At the r2SCAN+SOC level, intermetallic Ag2Sn(100) in I4/mmm, #139 (7.3 Å film) shows a work function φ of 4.3 eV.
At the DFT (r2SCAN) level, PtPd5GeSi2(010) in Amm2, #38 (11.2 Å film) shows a work function φ of 4.6 eV.
At the hybrid DFT (HSE06) level, a film with its surfaces parallel to the (001) planes of intermetallic Au2Cu (about 11 Å thick) shows a work function φ of 4.9 eV.
According to DFT (PBEsol), intermetallic Ir3Al4(0001) in R-3m, #166 (6.7 Å film) (remark: doubtful) has a work function φ of 4.4 eV.
According to hybrid DFT (HSE06), intermetallic SrPd2Al(010) in Pmmn, #59 (13.8 Å film) has a work function φ of 3.5 eV.
At the DFT (r2SCAN) level, the (0001) surface of Zn4Al3 in P63/m (9.2 Å film) shows a work function φ of 3.9 eV.
According to DFT (r2SCAN), the (100) surface of LaTeSe2O in P4/nmm (4.1 Å film) has a work function φ of 3.7 eV.
At the DFT (PBEsol) level, intermetallic LaPtPdIn(11-20) in P-6m2, #187 (6.9 Å film) shows a work function φ of 3.6 eV.
According to DFT (r2SCAN), a film with its surfaces parallel to the (001) planes of intermetallic Au5Zn2Ga2 (about 10 Å thick (on the ordered crystal's own axes)) has a work function φ of 4.4 eV.
According to hybrid DFT (HSE06), the (010) surface of IrPdSi2 in Pmc21 (18.2 Å film) has a work function φ of 4.3 eV.
According to DFT-LDA, a sheet of Ge2SbSe3 in P21/m (2 layers) has a work function φ of 5.0 eV.
At the vdW-DF3-opt2 level, intermetallic Ru2NiCu(110) in P4/mmm, #123 (7.2 Å film) shows a work function φ of 5.2 eV.
At the DFT (PBEsol) level, the (110) surface of Ta5W4Pt in P4/mmm (6.9 Å film) shows a work function φ of 4.8 eV.
According to hybrid DFT (HSE06), a film with its surfaces parallel to the (001) planes of intermetallic NiCu3 (about 13 Å thick ({10-10} on the underlying hexagonal axes), with Ag for the outermost Cu) has a work function φ of 4.4 eV.
According to DFT (r2SCAN), intermetallic Pt8PdAl2(100) in C2/m, #12 (13.3 Å film) has a work function φ of 4.9 eV.
At the hybrid DFT (HSE06) level, a (100)-oriented surface of Ti4MoN4 (titanium molybdenum nitride) in I4/m, #87 (6.6 Å film) shows a work function φ of 2.8 eV.
At the hybrid DFT (HSE06) level, a film with its surfaces parallel to the (001) planes of intermetallic Ca3Ni4In4 (about 8 Å thick (on the ordered crystal's own axes), with Ga for the outermost In) (remark: doubtful) shows a work function φ of 4.0 eV.
At the DFT (PBEsol) level, a (100)-oriented surface of CaMnFeSi2 (calcium manganese iron silicide) in I-4m2, #119 (7.7 Å film) shows a work function φ of 3.9 eV.
At the hybrid DFT (HSE06) level, intermetallic Pd2In3(11-20) in P-3m1, #164 (9.1 Å film) shows a work function φ of 4.4 eV.
According to DFT (PBEsol), ε-FeSi(001) in P213, #198 (8.8 Å film) (remark: doubtful) has a work function φ of 4.6 eV.
According to DFT (r2SCAN), intermetallic Ag4Zn5(100) in I4/mmm, #139 (8.2 Å film) has a work function φ of 4.2 eV.
At the hybrid DFT (HSE06) level, a (100)-oriented surface of SrCuCrAs2 (strontium copper chromium arsenide) in I-4m2, #119 (8.0 Å film) shows a work function φ of 4.2 eV.
At the DFT (PBEsol) level, the (010) surface of Pd5CuGa6 in Cmmm (13.0 Å film) shows a work function φ of 4.8 eV.
At the HSEsol level, HfZrCN(11-20) in P3m1, #156 (4.8 Å film) shows a work function φ of 3.3 eV.